GaInSc10N12 (C2/m, No. 12) was studied in LDA (remark: doubtful: it includes the strain energy of another functional's geometry), where its enthalpy of mixing ΔH_mix from the P2/m end members Sc5InN6 and Sc5GaN6 equals 3.010 meV atom⁻¹.